DFT results

When the gas-phase reaction IrCl(CO)3 → IrCl(CO)2 + CO is calculated with a collision-limit estimate on r2SCAN-D4//PBE0-D3(BJ) with Lindemann falloff (remark: not checked against measurements), the upper bound on the rate constant as log10(k/s⁻¹), 300 °C, 100 Pa N2 is 2.2. We ran a collision-limit estimate on CCSD(T)//PBE0-D3(BJ) with Lindemann falloff on the gas-phase reaction MoCp(CO)2(NO) → MoCp(CO)2 + NO (remark: not checked against measurements; a ground state's spin is unsure) and found that its upper bound on the rate constant as log10(k/s⁻¹), 300 °C, 100 Pa N2 is -12.9. When the gas-phase reaction ZrI3 → ZrI2 + I is calculated with a collision-limit estimate on PBE0-D3(BJ) with Lindemann falloff (remark: not checked against measurements; a ground state's spin is unsure), the upper bound on the rate constant as log10(k/s⁻¹), 300 °C, 100 Pa N2 is -18.7. We ran a collision-limit estimate on r2SCAN-D4//PBE0-D3(BJ) with Lindemann falloff on the gas-phase reaction SiF3N(CH3)2 → SiF3N(CH2)(CH3) + H (remark: not checked against measurements) and found that its upper bound on the rate constant as log10(k/s⁻¹), 300 °C, 100 Pa N2 is -16.4.